First-principles data

[r2SCAN ΔSCF] cassiterite (SnO₂), substitutional Ga impurity at the Sn site paired with an O vacancy, charge +1, atom: O with 1 Ga at 1.98 Å and 2 Sn at 2.06 to 2.07 Å, 2.0 Å from the defect (remark: such values missed their lab check): O 1s binding energy shift with respect to the pristine bulk = 0.03 eV, initial-state O 1s binding-energy shift with respect to the pristine crystal = 0.13 eV, core-hole screening component of the oxygen 1s XPS chemical shift vs. the defect-free crystal = -0.10 eV
[r2SCAN ΔSCF on r2SCAN+rVV10 geometries] HfO₂(1̄11) (monoclinic, hydroxylated, 2.3 terminal OH nm⁻² + 2.3 bridging OH nm⁻²), O atom (in C9H21O3Ti; bonded to C and Ti) of the adsorbed product of the step O-H* + Ti(OiPr)4 → O-Ti(OiPr)3* + iPrOH, adsorbed at an areal density of 0.76/nm² (remark: not checked against measurements; the product may have lower forms): core-level O 1s binding-energy shift (relative to O bonded to C and Ti in gaseous Ti(OiPr)4) = -0.24 eV, initial-state part of the O 1s shift (relative to O bonded to C and Ti in gaseous Ti(OiPr)4) = 0.78 eV, final-state (screening) part of the O 1s shift (relative to O bonded to C and Ti in gaseous Ti(OiPr)4) = -1.02 eV